r2SCAN+rVV10 predicts that a free-standing (100) film of 6 cation layers cut from antipolar orthorhombic (Pbca) HfO2 (indexed on a 10.0 × 5.2 × 5.0 Å cell, with 1 × (O replaced by 2 Cl) on each face per 26 Å² cell) (remark: not checked against measurements) has a vertical distance from cation layer 1 to cation layer 2, counted from the surface and averaged over the upper and lower faces of 2.314 Å, a vertical distance from cation layer 2 to cation layer 3, counted from the surface and averaged over the upper and lower faces of 2.691 Å and a vertical distance from cation layer 3 to cation layer 4, counted from the surface and averaged over the upper and lower faces of 2.303 Å. r2SCAN+rVV10 predicts that a free-standing (001) film of 6 cation layers cut from polar orthorhombic (Pca21) ZrO2 (polar axis c, 1×2 cell, with 3 × (OH⁻ added on the positive face and H⁺ added on the negative face) per 53 Å² cell) (remark: not checked against measurements) has a cation interlayer distance d_1,2, counted from the positive polar face of 2.545 Å, a cation interlayer distance d_2,3, counted from the positive polar face of 2.548 Å, a cation interlayer distance d_3,4, counted from the positive polar face of 2.543 Å, a cation interlayer distance d_4,5, counted from the positive polar face of 2.552 Å and a cation interlayer distance d_5,6, counted from the positive polar face of 2.545 Å. r2SCAN+rVV10 gives a freestanding (001)-oriented monoclinic Hf<sub>0.5</sub>Zr<sub>0.5</sub>O<sub>2</sub> (P21/c) thin film with a thickness of 6 cation layers (Hf/Zr/Hf/Zr plane sequence, 1 O replaced per side per 27 Å² cell, with 2 F for every O removed) (remark: not checked against measurements) a d_1,2 (cation layers numbered from the higher-E<sub>vac</sub> surface) of 2.591 Å, a d_2,3 (cation layers numbered from the higher-E<sub>vac</sub> surface) of 2.607 Å, a d_3,4 (cation layers numbered from the higher-E<sub>vac</sub> surface) of 2.605 Å, a d_4,5 (cation layers numbered from the higher-E<sub>vac</sub> surface) of 2.607 Å and a d_5,6 (cation layers numbered from the higher-E<sub>vac</sub> surface) of 2.590 Å.